Computed values

Be₄Al₅V₃O₁₆ [P2₁/m]; r2SCAN+U; shear modulus 141 GPa; Young's modulus 350 GPa
Li₂Ti₃Sb₂Te₂ [P3̄m1], double counting: fixed, bands: pbesol, kelvin: 600; PBEsol+DMFT at 600 K with a fixed double counting, paramagnetic; paramagnet's gap by DMFT 0.0 eV; mass enhancement by DMFT 1.93; electronic heat capacity coefficient γ by DMFT, per formula unit 33.8 mJ/(mol K²); paramagnet's largest lasting local moment along one axis by DMFT 0.97 μB; largest instantaneous local moment along one axis by DMFT 1.84 μB